Calculated properties

compound; symmetry; method; result
ScIr5P; P4/mmm; r2SCAN meta-GGA; "scandium 3d density of states at the Fermi energy per eV per scandium atom 0.28; iridium 5d density of states at the Fermi energy per eV per iridium atom 0.75; phosphorus 3p density of states at the Fermi energy per eV per phosphorus atom 0.14"
Ce4OS6; P63mc; r2SCAN meta-GGA; "cerium 5d density of states at the Fermi energy per eV per cerium atom 0.031; cerium 4f density of states at the Fermi energy per eV per cerium atom 3.48; oxygen 2p density of states at the Fermi energy per eV per oxygen atom 0.015; sulfur 3p density of states at the Fermi energy per eV per sulfur atom 0.069"
Ca3Au2Si3; Cmcm; r2SCAN meta-GGA; "calcium 3d density of states at the Fermi energy per eV per calcium atom 0.27; gold 5d density of states at the Fermi energy per eV per gold atom 0.091; silicon 3p density of states at the Fermi energy per eV per silicon atom 0.46"
ScZr2Sn; P4/mmm; r2SCAN meta-GGA; "scandium 3d density of states at the Fermi energy per eV per scandium atom 1.09; zirconium 4d density of states at the Fermi energy per eV per zirconium atom 1.37; tin 5s density of states at the Fermi energy per eV per tin atom 0.015; tin 5p density of states at the Fermi energy per eV per tin atom 0.30"
SrNiGe2Si; I4mm; r2SCAN meta-GGA; "strontium 4d density of states at the Fermi energy per eV per strontium atom 0.16; nickel 3d density of states at the Fermi energy per eV per nickel atom 0.39; germanium 4s density of states at the Fermi energy per eV per germanium atom 0.052; germanium 4p density of states at the Fermi energy per eV per germanium atom 0.28; silicon 3p density of states at the Fermi energy per eV per silicon atom 0.32"
NiPt; R-3m; r2SCAN meta-GGA; "nickel 3d density of states at the Fermi energy per eV per nickel atom 0.59; platinum 5d density of states at the Fermi energy per eV per platinum atom 0.49"
Au5GaSn4; P1; r2SCAN meta-GGA; "gold 5d density of states at the Fermi energy per eV per gold atom 0.089; gallium 4s density of states at the Fermi energy per eV per gallium atom 0.086; gallium 4p density of states at the Fermi energy per eV per gallium atom 0.39; tin 5s density of states at the Fermi energy per eV per tin atom 0.080; tin 5p density of states at the Fermi energy per eV per tin atom 0.47"
Rh2In2Sn; P4/mbm; r2SCAN meta-GGA; "rhodium 4d density of states at the Fermi energy per eV per rhodium atom 0.50; indium 5s density of states at the Fermi energy per eV per indium atom 0.036; indium 5p density of states at the Fermi energy per eV per indium atom 0.23; tin 5s density of states at the Fermi energy per eV per tin atom 0.049; tin 5p density of states at the Fermi energy per eV per tin atom 0.38"
Zr3Ru2Ga4; C2/m; r2SCAN meta-GGA; "zirconium 4d density of states at the Fermi energy per eV per zirconium atom 0.86; ruthenium 4d density of states at the Fermi energy per eV per ruthenium atom 0.92; gallium 4s density of states at the Fermi energy per eV per gallium atom 0.024; gallium 4p density of states at the Fermi energy per eV per gallium atom 0.27"
Ni2Ru4Pt3; C2/m; r2SCAN meta-GGA; "nickel 3d density of states at the Fermi energy per eV per nickel atom 0.96; ruthenium 4d density of states at the Fermi energy per eV per ruthenium atom 0.95; platinum 5d density of states at the Fermi energy per eV per platinum atom 0.51"
CaMg2PtAl3Ge2; Amm2; r2SCAN meta-GGA; "calcium 3d density of states at the Fermi energy per eV per calcium atom 0.22; platinum 5d density of states at the Fermi energy per eV per platinum atom 0.059; aluminum 3p density of states at the Fermi energy per eV per aluminum atom 0.24; germanium 4s density of states at the Fermi energy per eV per germanium atom 0.012; germanium 4p density of states at the Fermi energy per eV per germanium atom 0.41"
A-site-ordered perovskite DyCu3Mn4O12; -; r²SCAN+U; "dysprosium 5d density of states at the Fermi energy per eV per dysprosium atom 0.005; copper 3d density of states at the Fermi energy per eV per copper atom 0.050; manganese 3d density of states at the Fermi energy per eV per manganese atom 0.39; oxygen 2p density of states at the Fermi energy per eV per oxygen atom 0.075"